When a C atom (in C8H17FeN2; bonded to 3 H and C; C-C 1.50 Å) of the adsorbed product of the step O-H* + Fe(iPr-amd)2 → O-Fe(iPr-amd)* + HiPr-amd (iPr-amd = N,N'-diisopropylacetamidinato) on α-cristobalite SiO2(101) with 4.9 Q³ silanols/nm² (coverage 0.61 per nm²) is calculated with HSE06 ΔSCF on r²SCAN+rVV10 geometries (remark: its lab check passed, but had no case like this; the product may have lower forms; less sure, as electrons probably drifted into a level that the hole pulls down), the core-level C 1s binding energy (from the vacuum level of the adsorbate-free surface, calibrated to one measured line) is 290.83 eV. We ran r²SCAN ΔSCF on r²SCAN+rVV10 geometries on a C atom (bonded to H and 2 C, and to Si of the surface; one of 2 alike) of intact adsorbed aniline on 4H-SiC (11-20), clean (coverage 0.93 per nm²) and found that its core-level C 1s binding energy (from the vacuum level of the adsorbate-free surface, calibrated to one measured line) is 289.42 eV, its core-level C 1s binding-energy shift (relative to the substrate's own line) is 1.62 eV, its initial-state part of the C 1s shift (relative to the substrate's own line) is 0.84 eV and its final-state (screening) part of the C 1s shift (relative to the substrate's own line) is 0.78 eV. We ran r²SCAN ΔSCF on r²SCAN+rVV10 geometries on a C atom (in C6H14O3V; bonded to 3 H and C; one of 4 alike) of the adsorbed product of the step O-H* + VO(OiPr)3 → O-VO(OiPr)2* + iPrOH on hydroxylated α-Al2O3(0001) (15.3 bridging OH/nm²) (coverage 0.73 per nm²) (remark: its lab check passed, but had no case like this; the product may have lower forms) and found that its core-level C 1s binding energy (from the vacuum level of the adsorbate-free surface, calibrated to one measured line) is 289.71 eV. We ran PBEsol ΔSCF on r²SCAN+rVV10 geometries on a C atom (in C2H5; bonded to 2 H and C, and to Zr of the surface; C-C 1.52 Å, C-surface Zr 2.27 Å) of the adsorbed product of the step ZnEt* → Zn* + Et* (earlier: ZnEt2 dissociates at its bond to Et) on bare monoclinic ZrO2(-111) (coverage 0.75 per nm²) (remark: its lab check passed, but had no case like this; the product may have lower forms) and found that its core-level C 1s binding energy (from the vacuum level of the adsorbate-free surface, calibrated to one measured line) is 287.74 eV. We ran HSE06 ΔSCF on r²SCAN+rVV10 geometries on a C atom (in C9H24N3Ti; bonded to 3 H and N; one of 3 alike) of the adsorbed product of the step O-H* + Ti(NEtMe)4 → O-Ti(NEtMe)3* + HNEtMe on hydroxylated (001) face of anatase-phase TiO2 bearing 4.7 terminal OH groups per square nanometer (coverage 0.78 per nm²) (remark: its lab check passed, but had no case like this; the real surface's full reconstruction is left out; the product may have lower forms) and found that its core-level C 1s binding energy (from the vacuum level of the adsorbate-free surface, calibrated to one measured line) is 290.46 eV. We ran PBEsol ΔSCF on r²SCAN+rVV10 geometries on a C atom (bonded to 2 H and 2 C) of intact adsorbed EtCOOH on uncovered (0001) face of cobalt (coverage 1.19 per nm²) (remark: its lab check passed, but had no case like this; the hole is probably overscreened in this small cell; a charge-transfer final state, so the main line may lie higher) and found that its core-level C 1s binding energy (from the Fermi level, calibrated to one measured line) is 286.00 eV. When a C atom (in C9H24HfN3; bonded to 3 H and N; 2.5 Å above the adsorbate-free surface's top heavy atom) of the adsorbed product of the step O-H* + Hf(NEtMe)4 → O-Hf(NEtMe)3* + HNEtMe on hydroxylated wurtzite ZnO(10-10), with 3.0 terminal OH, 3.0 bridging OH and 3.0 H2O per nm² (coverage 0.75 per nm²) is calculated with PBEsol ΔSCF on r²SCAN+rVV10 geometries (remark: its lab check passed, but had no case like this; the product may have lower forms), the core-level C 1s binding energy (from the vacuum level of the adsorbate-free surface, calibrated to one measured line) is 290.10 eV. We ran r²SCAN ΔSCF on r²SCAN+rVV10 geometries on a C atom (in C2H5; bonded to 3 H and C) of reacted ZnEt2 (split into C2H6OZn (with OH from the slab, on O) and C2H5 (on Ge)) on OH/H-terminated Ge(100)-(2×1) (one of each per dimer, all OH on the same side of the dimer row) (coverage 0.78 per nm²) (remark: its lab check passed, but had no case like this; other products may be lower) and found that its core-level C 1s binding energy (from the vacuum level of the adsorbate-free surface, calibrated to one measured line) is 289.19 eV. We ran RPBE ΔSCF on r²SCAN+rVV10 geometries on a C atom (bonded to H and 2 C, and to Ru of the surface; one of 4 alike) of intact adsorbed CpH on uncovered (0001) face of ruthenium (coverage 0.99 per nm²) (remark: its lab check passed, but had no case like this) and found that its core-level C 1s binding energy (from the Fermi level, calibrated to one measured line) is 284.02 eV. We ran r²SCAN ΔSCF on r²SCAN+rVV10 geometries on a C atom (bonded to 3 H and C; one of 2 alike) of intact adsorbed iPrOH on aminated (001)-oriented monoclinic HfO2 with surface densities of 3.8 nm⁻² for bridging NH2 and 3.8 nm⁻² for bridging OH (coverage 0.95 per nm²) (remark: its lab check passed, but had no case like this; the surface is metastable, as it has a lower form) and found that its core-level C 1s binding energy (from the vacuum level of the adsorbate-free surface, calibrated to one measured line) is 290.22 eV. When a C atom (bonded to H and 2 C, and to 3 Mo of the surface; one of 2 alike) of intact adsorbed NiCp2 on uncovered (110) face of molybdenum (coverage 0.89 per nm²) is calculated with RPBE ΔSCF on r²SCAN+rVV10 geometries (remark: its lab check passed, but had no case like this; partly dissociated, with a bond stretched by over 18%; at best metastable, as a reacted form is lower), the core-level C 1s binding energy (from the Fermi level, calibrated to one measured line) is 284.48 eV. When a C atom (in C8H25N4Ti; bonded to 3 H and N; one of 8 alike) of reacted Ti(NMe2)4 (turned into C8H25N4Ti (with H from the slab, on O)) on β-Si3N4(0001) surface with 6.0 OH and 6.0 NH groups per nm² (coverage 0.67 per nm²) is calculated with HSE06 ΔSCF on r²SCAN+rVV10 geometries (remark: its lab check passed, but had no case like this; the surface is metastable, as it has a lower form; other products may be lower), the core-level C 1s binding energy (from the vacuum level of the adsorbate-free surface, calibrated to one measured line) is 290.78 eV. When a C atom (bonded to 3 F and C; one of 2 alike) of intact adsorbed hexafluoroacetylacetone (enol) on clean In0.5Ga0.5As(110) surface (coverage 0.69 per nm²) is calculated with HSE06 ΔSCF on r²SCAN+rVV10 geometries (remark: its lab check passed, but had no case like this; the alloy is an ordered stand-in; less sure, as electrons probably drifted into a level that the hole pulls down), the core-level C 1s binding energy (from the vacuum level of the adsorbate-free surface, calibrated to one measured line) is 296.92 eV. We ran RPBE ΔSCF on r²SCAN+rVV10 geometries on a C atom (in C5H4; bonded to 2 C, and to 2 Cu of the surface) of the adsorbed product of the step C5H5* → C5H4* + H* (earlier: Cp is adsorbed alone) on uncovered (111) face of copper (coverage 1.14 per nm²) (remark: its lab check passed, but had no case like this; the product may have lower forms) and found that its core-level C 1s binding energy (from the Fermi level, calibrated to one measured line) is 283.17 eV. When a C atom (in C5HF6O2; bonded to 3 F and C; C-F 1.32 to 1.35 Å, C-C 1.55 Å) of reacted hexafluoroacetylacetone (enol) (split into C5HF6O2 (on In) and H (on O)) on surface-hydroxylated bixbyite-structured In2O3(111) bearing 3.4 bridge-bonded OH per nm² (coverage 0.56 per nm²) is calculated with PBEsol ΔSCF on r²SCAN+rVV10 geometries (remark: its lab check passed, but had no case like this; other products may be lower; less sure, as electrons probably drifted into a level that the hole pulls down), the core-level C 1s binding energy (from the vacuum level of the adsorbate-free surface, calibrated to one measured line) is 296.47 eV. We ran PBEsol ΔSCF on r²SCAN+rVV10 geometries on a C atom (in C8H10O2Ru; bonded to 3 H and C; one of 2 alike) of the adsorbed product of the step Ru(dmbd)(CO)3 → Ru(dmbd)(CO)2* + CO* (dmbd = 2,3-dimethylbutadiene) on uncovered (110) face of tungsten (coverage 0.88 per nm²) (remark: its lab check passed, but had no case like this; the product may have lower forms) and found that its core-level C 1s binding energy (from the Fermi level, calibrated to one measured line) is 284.52 eV. When a C atom (bonded to O and Mo, and to N of the surface; C-O 1.33 Å, C-Mo 2.22 Å, C-surface N 1.35 Å) of intact adsorbed Mo(CO)6 on clean AlN(10-10) surface (coverage 1.08 per nm²) is calculated with HSE06 ΔSCF on r²SCAN+rVV10 geometries (remark: its lab check passed, but had no case like this; a bond of the surface opens; less sure, as electrons probably drifted into a level that the hole pulls down), the core-level C 1s binding energy (from the vacuum level of the adsorbate-free surface, calibrated to one measured line) is 291.10 eV. We ran r²SCAN ΔSCF on r²SCAN+rVV10 geometries on a C atom (in C10H24N3W; bonded to N and 3 C; one of 2 alike) of the adsorbed product of the step W(NtBu)2(NMe2)2 → W(NtBu)2(NMe2)* + NMe2* on clean TiN(100) surface (coverage 0.86 per nm²) (remark: its lab check passed, but had no case like this; the product may have lower forms; the hole is probably overscreened in this small cell; a charge-transfer final state, so the main line may lie higher) and found that its core-level C 1s binding energy (from the Fermi level, calibrated to one measured line) is 286.78 eV. We ran HSE06 ΔSCF on r²SCAN+rVV10 geometries on a C atom (bonded to 3 H and N; C-N 1.49 Å; one of 2 alike) of intact adsorbed Hf(NMe2)4 on Si0.5Ge0.5(100)-(2×1), with one Cl on each dimer atom (coverage 0.82 per nm²) (remark: its lab check passed, but had no case like this; one random arrangement of the alloy; at best metastable, as a reacted form is lower) and found that its core-level C 1s binding energy (from the vacuum level of the adsorbate-free surface, calibrated to one measured line) is 291.12 eV. We ran r²SCAN ΔSCF on r²SCAN+rVV10 geometries on a C atom (in CH3; bonded to 3 H, and to Al of the surface) of the adsorbed product of the step OMe* → O* + CH3* (earlier: OMe is adsorbed alone) on uncovered (111) face of aluminum (coverage 0.91 per nm²) (remark: its lab check passed, but had no case like this; the product may have lower forms) and found that its core-level C 1s binding energy (from the Fermi level, calibrated to one measured line) is 283.32 eV. When a C atom (in C2H5O; bonded to 3 H and C) of reacted EtOH (split into C2H5O (on C) and H (on C)) on bare diamond(100), with symmetric dimers (2×1) (coverage 0.99 per nm²) is calculated with HSE06 ΔSCF on r²SCAN+rVV10 geometries (remark: other products may be lower), the core-level C 1s binding energy (from the vacuum level of the adsorbate-free surface, calibrated to one measured line) is 290.37 eV and the core-level C 1s binding-energy shift (relative to the substrate's own line) is -0.63 eV. We ran RPBE ΔSCF on r²SCAN+rVV10 geometries on a C atom (in C6H18N3Ti; bonded to 3 H and N; 2.9 Å above the adsorbate-free surface's top heavy atom) of reacted TiCp(NMe2)3 (split into C6H18N3Ti (on Si and Ti) and C5H5 (on Ti)) on clean C54 TiSi2(001) surface (coverage 0.64 per nm²) (remark: its lab check passed, but had no case like this; the thin slab distorts; the surface is metastable, as it has a lower form; other products may be lower) and found that its core-level C 1s binding energy (from the Fermi level, calibrated to one measured line) is 285.97 eV. We ran r²SCAN ΔSCF on r²SCAN+rVV10 geometries on a C atom (in CH2O; bonded to H and O, and to 3 Ta of the surface) of reacted HCOOH (split into CH2O (on Ta) and O (on Ta)) on bare θ-TaN(0001), ending in Ta (coverage 1.12 per nm²) (remark: its lab check passed, but had no case like this; the surface is metastable, as it has a lower form; other products may be lower) and found that its core-level C 1s binding energy (from the Fermi level, calibrated to one measured line) is 284.39 eV. When a C atom (in C6H18AlN3; bonded to 3 H and N; C-N 1.44 Å; one of 4 alike) of reacted Al(NMe2)3 (turned into C6H18AlClN3 (with Cl from the slab, on Si)) on Si(100)-(2×1) with two Cl atoms per dimer, one at each end (coverage 0.85 per nm²) is calculated with PBEsol ΔSCF on r²SCAN+rVV10 geometries (remark: its lab check passed, but had no case like this; other products may be lower), the core-level C 1s binding energy (from the vacuum level of the adsorbate-free surface, calibrated to one measured line) is 290.00 eV. When a C atom (bonded to 3 C) of intact adsorbed Pt(MeCp)Me3 on OH-terminated amorphous InGaZnO4 (6.9 OH nm⁻²) (coverage 0.86 per nm²) is calculated with PBEsol ΔSCF on r²SCAN+rVV10 geometries (remark: its lab check passed, but had no case like this; one small patch, and a learned potential made the glass; the surface is metastable, as it has a lower form; partly dissociated, with a bond stretched by over 18%; a bond of the surface opens), the core-level C 1s binding energy (from the vacuum level of the adsorbate-free surface, calibrated to one measured line) is 288.98 eV. We ran PBEsol ΔSCF on r²SCAN+rVV10 geometries on a C atom (in CH3; bonded to 3 H, and to Pt of the surface) of the adsorbed product of the step InMe3 → InMe2* + Me* on uncovered (111) face of platinum (coverage 0.94 per nm²) (remark: its lab check passed, but had no case like this; the program warned about the relaxation's electronic state; the product may have lower forms) and found that its core-level C 1s binding energy (from the Fermi level, calibrated to one measured line) is 283.07 eV. We ran HSE06 ΔSCF on r²SCAN+rVV10 geometries on a C atom (bonded to H and 2 C, and to La of the surface) of intact adsorbed acetylacetone (enol) on hexagonal La2O3(0001) hydroxylated to 10.0 OH groups/nm² (coverage 0.83 per nm²) (remark: its lab check passed, but had no case like this; one of several forms of this termination; the surface is metastable, as it has a lower form; at best metastable, as a reacted form is lower; a bond of the surface opens; a little less sure, as it converged slowly) and found that its core-level C 1s binding energy (from the vacuum level of the adsorbate-free surface, calibrated to one measured line) is 287.38 eV. When a C atom (in C2H5; bonded to 3 H and C) of the adsorbed product of the step ZnEt2 → ZnEt* + Et* on bare Ni(111) (coverage 1.20 per nm²) is calculated with RPBE ΔSCF on r²SCAN+rVV10 geometries (remark: its lab check passed, but had no case like this; the product may have lower forms), the core-level C 1s binding energy (from the Fermi level, calibrated to one measured line) is 284.34 eV. When a C atom (in C5HF4O2; bonded to H and 2 C, and to 2 Ti of the surface) of reacted hexafluoroacetylacetone (enol) (split into C5HF4O2 (on Ti), 2 × F (on Ti) and H (on Ti)) on uncovered (0001) face of titanium (coverage 0.84 per nm²) is calculated with r²SCAN ΔSCF on r²SCAN+rVV10 geometries (remark: its lab check passed, but had no case like this; other products may be lower), the core-level C 1s binding energy (from the Fermi level, calibrated to one measured line) is 284.68 eV.